Computed values

Within PET-OMAD-S+D3(BJ) (machine-learned potential), CdHg2Te5Zn2 in #44 (+2.25% uniaxial strain along [100]) is found to have a volume of 30.8 Å³ per atom. AsFeNa in #129 (+2% uniaxial strain along [001], other dimensions held) was studied in PET-OMat-S (machine-learned potential), where its energy relative to the unstrained cell equals 0.954 meV/atom and its uniaxial stress, positive in tension equals 0.797 GPa. Within r²SCAN+D3(BJ), PtSSe in #156 (+3% biaxial strain in the (0001) plane) is found to have a density of states within about 0.2 eV of the Fermi level of 0.121 states/eV per atom, an energy relative to the unstrained cell of 20.68 meV/atom and a mean in-plane stress, positive in tension of 5.628 GPa. Within PBE0@PBE, IInTe in #14 is found to have a calculated smallest direct gap of 2.288 eV. Ge3NiY in #65 was studied in DFT (PBE), where its largest spin moment on one atom equals 0.000 μB. Within PET-OMAD-S (machine-learned potential), MoN in #194 (-0.8% biaxial strain in the (0001) plane) is found to have an energy relative to the unstrained cell of 2.346 meV/atom and a mean in-plane stress, positive in tension of -4.859 GPa. Ba4Sb3 in #220 was studied in MACE-MPA-0 (machine-learned potential), where its lowest optical phonon at the zone centre (negative if imaginary) equals 17.42 cm⁻¹. MgCdPb2O4 in Pm was studied in DFT (PBE), where its calculated smallest direct gap equals 2.108 eV. Within AM05+U, Al2MnTe4 in #42 (-0.8% biaxial strain in the (001) plane) is found to have a magnetic moment of 0.00 μB per atom. Mg3HgO4 in Cmmm (-1.5% biaxial strain in the (100) plane) was studied in DFT (PBE), where its longest distance from O to its first shell of neighbours equals 2.399 Å and its strain normal to the (100) plane equals 1.266 %. Within DFT (PBE), CoNiSi4 in #141 (+0.8% uniaxial strain along [110]) is found to have a volume of 13.0 Å³ per atom. Within DFT (PBE), N3Sc2Y in #12 (+1% biaxial strain in the (001) plane) (remark: without LO-TO splitting) is found to have a highest zone-center phonon of 588 cm⁻¹. Within DFT (PBE), ordered Cs0.5Li1.5S in #164 (-1% biaxial strain in the (0001) plane) is found to have a hole mass (harmonic mean over directions) of 2.614 m_e. Within DFT (PBEsol), SnGe3Si2N8 in Pm (-1.5% uniaxial strain along [100], other dimensions held) is found to have an energy relative to the unstrained cell of 2.092 meV/atom and a uniaxial stress, positive in tension of -3.381 GPa. Within DFT (PBEsol), ordered In0.4Ga0.6As in #160 is found to have a volume of 24.9 Å³ per atom. GaP4Sc3 in #8 was studied in PET-MAD-S 1.6 (machine-learned potential), where its bulk modulus equals 72 GPa.